Relaxed structures from a DFT study of Sc on Hf's site next to interstitial Li in HfO2 (P21/c)

They can include metastable forms and reference structures, such as a clean host or a free molecule. Learned potentials proposed many of the starting structures, and made any amorphous part.

A periodic cell (Hf47LiO96Sc), relaxed in HSEsol:
145
Lattice="-4.2175 10.3054 -5.1754 4.2175 10.3054 5.1754 11.0328 -5.1527 -5.1754" pbc="T T T"
Hf 7.693 7.537 -8.853
O 6.132 6.393 -7.863
O 6.631 3.897 -7.656
O 6.602 9.057 -7.664
O 8.443 1.708 -6.949
O 3.317 6.888 -6.934
O 8.419 6.893 -6.949
Hf 5.074 2.776 -6.68
Hf 5.059 7.929 -6.69
Hf -0.054 7.956 -6.662
Hf 7.271 5.369 -6.252
Hf 7.267 10.519 -6.252
Hf 7.307 0.184 -6.237
Hf 2.179 5.35 -6.24
Hf 2.18 10.526 -6.243
O 3.914 4.309 -5.996
O 8.992 4.311 -5.991
O -1.202 9.483 -5.991
O 3.906 9.462 -6.014
O 8.988 9.461 -5.988
O 8.989 -0.931 -5.945
O 10.724 -3.779 -5.262
O 5.723 1.314 -5.276
O 10.786 1.331 -5.276
O 0.628 6.494 -5.273
O 5.703 6.481 -5.281
O 10.793 6.485 -5.266
O 0.617 11.64 -5.274
O 5.706 11.632 -5.283
O 10.788 11.638 -5.275
O 6.198 3.817 -5.073
O 1.09 8.987 -5.066
O 6.19 8.972 -5.078
Li 8.901 -2.822 -5.033
O 7.991 5.995 -4.359
O 2.904 11.142 -4.359
O 7.992 11.148 -4.361
O -2.195 11.164 -4.366
O 8.007 0.831 -4.349
O 2.903 5.983 -4.35
Hf 9.747 -0.212 -4.117
Hf 4.639 4.937 -4.101
Hf 9.721 4.943 -4.1
Hf -0.467 10.102 -4.096
Hf 4.635 10.09 -4.107
Hf 9.719 10.09 -4.094
Hf 9.733 15.216 -4.086
Hf 6.84 2.357 -3.664
Hf 11.925 2.364 -3.665
Hf 1.749 7.52 -3.66
Hf 6.834 7.516 -3.663
Hf 1.74 12.666 -3.662
Hf 6.832 12.667 -3.667
Hf 11.921 12.657 -3.661
Hf 11.943 7.524 -3.632
O 8.561 -1.803 -3.458
O 3.504 3.4 -3.42
O 8.564 3.416 -3.408
O -1.617 8.582 -3.398
O 3.479 8.57 -3.415
O 8.557 8.573 -3.398
O -1.605 13.73 -3.402
O 3.475 13.704 -3.417
O 8.554 13.727 -3.395
O 5.279 1.24 -2.687
O 10.366 1.252 -2.69
O 0.182 6.416 -2.689
O 5.274 6.4 -2.692
O 10.354 6.398 -2.677
O 5.274 11.549 -2.7
O 10.364 11.549 -2.688
O 0.18 11.554 -2.686
O 5.231 16.685 -2.663
O 0.75 3.951 -2.555
O 5.748 -1.254 -2.467
O 5.771 3.905 -2.485
O 10.849 3.909 -2.488
O 0.676 9.066 -2.483
O 5.761 9.057 -2.49
O 10.843 9.054 -2.474
O 0.678 14.207 -2.481
O 5.763 14.206 -2.497
O 2.476 1.748 -1.771
O 7.56 1.736 -1.768
O 12.648 1.729 -1.773
O 2.474 6.899 -1.773
O 7.558 6.885 -1.769
O 2.469 12.043 -1.767
O 7.561 12.035 -1.772
O 2.455 17.208 -1.762
Sc -0.764 2.83 -1.691
O 12.649 6.91 -1.727
Hf 4.203 2.794 -1.513
Hf 9.288 2.79 -1.517
Hf -0.876 7.945 -1.512
Hf 4.198 7.944 -1.513
Hf 9.283 7.938 -1.507
Hf -0.885 13.095 -1.505
Hf 4.198 13.093 -1.52
Hf 1.285 0.249 -1.075
Hf 1.319 5.361 -1.082
Hf 6.397 5.366 -1.076
Hf 11.483 5.37 -1.086
Hf 1.316 10.523 -1.067
Hf 6.4 10.516 -1.084
Hf 1.314 15.668 -1.075
O 3.06 4.325 -0.829
O 8.126 4.31 -0.82
O 13.199 4.301 -0.799
O 3.045 9.468 -0.818
O 8.128 9.461 -0.817
O 3.059 14.64 -0.849
O 4.843 6.488 -0.104
O 9.912 6.474 -0.077
O 4.847 11.634 -0.118
O 5.332 3.825 0.105
O 10.414 3.823 0.099
O 0.3 3.864 0.106
O 0.247 8.977 0.103
O 5.332 8.978 0.103
O 10.408 8.958 0.121
O 0.245 14.132 0.112
O 5.334 14.123 0.073
O 0.242 19.29 0.11
O 2.058 6.014 0.809
O 7.119 5.989 0.824
O 12.215 6.039 0.817
O 2.046 11.147 0.83
O 7.134 11.144 0.807
O 2.051 16.312 0.805
Hf 3.767 4.942 1.074
Hf 8.837 4.922 1.073
Hf 3.775 10.094 1.076
Hf 8.847 10.098 1.072
Hf 3.784 15.259 1.056
Hf 5.964 7.517 1.513
Hf 5.985 12.674 1.492
Hf 10.939 7.51 1.576
O 2.617 13.751 1.715
O 2.61 8.581 1.778
O 7.699 8.565 1.773
O 4.406 6.399 2.485
O 4.448 11.548 2.454
O 4.892 9.062 2.698
Hf 3.335 7.945 3.665
